hydroxylated monoclinic ZrO2(-111), with 4.5 bridging OH per nm², carrying the product of O-H* + Ru(tmm)(CO)3 → O-Ru(CO)3(tmm·H)*, reaction Ru(CO)3(tmm·H)* + H2 → RuH(CO)3* + tmm·H2, 1.33 nm² periodic slab, gas held at 10 Pa | transition-state theory on rev-vdW-DF2//r²SCAN+rVV10 (remark: not checked against measurements; with estimated vibrations) | log10 of the site-normalised net rate (s⁻¹) at 150 °C, parallel reactions not considered -10.9 | log10 of the site-normalised net rate (s⁻¹) at 250 °C, parallel reactions not considered -8.3 | log10 of the site-normalised net rate (s⁻¹) at 350 °C, parallel reactions not considered -6.6 | log10 of the site-normalised net rate (s⁻¹) at 450 °C, parallel reactions not considered -5.3
Ti_Al substitutional defect at the 180° DW on (10-10) in wz-AlN, zigzag-type IDB*, defect charge state +1, defect coverage of one per 93 Å² of wall | LDA on r²SCAN+rVV10 geometries (remark: not checked against measurements; uncorrected for its images' field, which can attract the wall) | E_b to the domain wall (positive if attractive) 0.070 eV | absolute energy difference between the two domains 0.000 eV
Mn at the Σ7(321)[-111] symmetric tilt GB in fcc Ir, solute in place of Ir, solute density per area 3.62 nm⁻² | r2SCAN | closest Mn-Ir approach 2.71 Å | q_Bader(Mn solute) 1.00 e | GB expansion along the plane normal, referenced to the clean GB -0.02 Å | magnetic moment of the Mn solute 3.53 μ_B
alpha-Al2O3 [R-3c], H_i–N_O center, charge -1, spin 1/2, about C1 symmetry, nucleus: O with 4 Al at 1.86 to 1.97 Å and 1 H at 2.02 Å, 2.02 Å from the atom with the most spin | HSE06 (remark: this charge is never the stable one) | oxygen-17 hyperfine interaction tensor eigenvalue closest to zero -32.1 MHz | ¹⁷O principal hyperfine coupling constant (middle by magnitude) -32.2 MHz | ¹⁷O HFC principal value A_ii (greatest in magnitude) -60.2 MHz | core spin-polarisation contribution to A_iso(¹⁷O) 6.87 MHz